TlInSe, (100) film, about 11 Å thick (on the ordered crystal's own axes), with Cs for the outermost Tl; v2-sregTM; electron affinity 1.86 eV
VNICl3 (space group P-1), sheet, 2 layers; r2SCAN+D3(BJ); electron affinity 5.51 eV
trigonal Ac2S2Te (space group P-3m1), (11-20) face, t_film = 9.7 Å; PBEsol; electron affinity 2.51 eV
FeF2, (001) film, about 10 Å thick, with H for the outermost F; HSE06 (remark: doubtful: the result may owe much to the strain of another method's geometry); electron affinity 2.69 eV
GeSi2 (space group P21/m), (010) surface, 7.8 Å film, hydrogen-capped; r2SCAN+rVV10; electron affinity 3.34 eV
orthorhombic osmium ditelluride (space group Pnnm), (010) face, t_film = 12.8 Å; r2SCAN; electron affinity 4.82 eV
cubic CaYAuSn (space group F-43m), (110) face, t_film = 5.2 Å; r2SCAN+SOC; electron affinity 3.05 eV
CsSnSe3 (space group P-1), (100) surface, 5.9 Å film; r2SCAN; electron affinity 3.14 eV
HfSn2S2Se4, sheet; r2SCAN+rVV10; electron affinity 5.53 eV
Sr2CdAs2 (space group Cmc21), (100) surface, 6.6 Å film; r2SCAN; electron affinity 3.29 eV
Mo5Se9Te (space group Cm), sheet, 2 layers; HSE06+D3(BJ) (remark: doubtful); electron affinity 4.10 eV
tetragonal Rb2OsO4 (space group I-42m), (101) face, t_film = 10.2 Å; MS1; electron affinity 2.72 eV
monoclinic potassium dithiomolybdate (space group C2/c), (001) face, t_film = 4.1 Å; PBEsol; electron affinity 3.11 eV
Sn3GeSi2 (space group Cm), (010) surface, 6.4 Å film, hydrogen-capped; LDA; electron affinity 3.38 eV
tetragonal CsBr2 (space group I4/mmm), (110) face, t_film = 13.8 Å; r2SCAN; electron affinity 3.64 eV
rhombohedral SrCaNCl (space group R3m), (11-20) face, t_film = 11.2 Å; HISS; electron affinity 1.25 eV